Calculations on CdLi3 [Fm-3m] with PBE+D3(BJ) yield a lowest zone-center optical phonon frequency (negative if imaginary) of 202.1 1/cm.

In the lab, HfO2 (phase not stated) shows an electronic permittivity of 4 (refractive index squared) and a refractive index of 1.95 (infrared). Calculations on rutile HfO2 [P42/mnm] with LDA yield a lowest zone-center optical phonon frequency (negative if imaginary) of 97.70 1/cm, a ⟨ε∞⟩ of 4.757, a static refractive index n(0) averaged over directions of 2.181 and a double refraction (ne − no) of 0.133.

With PET-OMAD-S (machine-learned potential), we obtain for chalcopyrite copper gallium telluride [I-42d] ((001) in-plane biaxial strain of +0.8%) a lowest zone-center optical phonon frequency (negative if imaginary) of 50.48 1/cm.

With AM05, we obtain for CsCl [Pm-3m] (-3% biaxial strain in the (110) plane) a lowest zone-center optical phonon frequency (negative if imaginary) of 79.28 1/cm.

With GFN1-xTB (tight binding), we obtain for ordered Ge0.25Si0.75 [P-6m2] a lowest zone-center optical phonon frequency (negative if imaginary) of 61.56 1/cm.

With PBE, we obtain for Ti2HfO6 [C222] (cell parameters taken from GeTi2O6) a lowest zone-center optical phonon frequency (negative if imaginary) of -142.1 1/cm and a ⟨ε∞⟩ of 3.288.

With PBE, we obtain for a nanosheet of ordered Sn0.5Ge0.5Se (in-plane uniaxial ε = +3.2%, ⊥ shortest lattice translation) a lowest zone-center optical phonon frequency (negative if imaginary) of 55.60 1/cm.

With MACE-MPA-0 (machine-learned potential), we obtain for MoW2Si6 [C222] (+1.5% biaxial strain parallel to (001), zero out-of-plane strain) a lowest zone-center optical phonon frequency (negative if imaginary) of 113.8 1/cm.

Calculations on cubic double perovskite BYNO ((110) in-plane biaxial strain of -1.5%) with PBE yield a lowest zone-center optical phonon frequency (negative if imaginary) of -104.6 1/cm, a ⟨ε∞⟩ of 4.806 and a static refractive index n(0) averaged over directions of 2.192.

With PBEsol, we obtain for In6LaLi [P4/mmm] a lowest zone-center optical phonon frequency (negative if imaginary) of 53.80 1/cm.

With MACE-MPA-0 (machine-learned potential), we obtain for GeSi11 [P3m1] a lowest zone-center optical phonon frequency (negative if imaginary) of 62.38 1/cm.

Measurements on CaCl2 (Pnnm) find a refractive index of 1.605 (hydrophilite, at 589 nm). With PBEsol, we obtain for orthorhombic CaCl2 [Pnnm] a lowest zone-center optical phonon frequency (negative if imaginary) of 42.49 1/cm, a ⟨ε∞⟩ of 2.882 and a static refractive index n(0) averaged over directions of 1.698.

Calculations on platinum disulfide [P-3m1] ((0001) in-plane biaxial strain of +1.6%) with PBE+D3(BJ) yield a lowest zone-center optical phonon frequency (negative if imaginary) of 286.0 1/cm.

With PBE+D3(BJ), we obtain for MoTaS2Se2 [P-6m2] a lowest zone-center optical phonon frequency (negative if imaginary) of 25.07 1/cm.

Calculations on ScInAl2N4 [P3m1] with r2SCAN yield a lowest zone-center optical phonon frequency (negative if imaginary) of 77.15 1/cm, a ⟨ε∞⟩ of 5.428 and a static refractive index n(0) averaged over directions of 2.330.

Calculations on Nb4Na2O11 [C2/m] with SevenNet-0+D3(BJ) (machine-learned potential) yield a lowest zone-center optical phonon frequency (negative if imaginary) of 72.65 1/cm.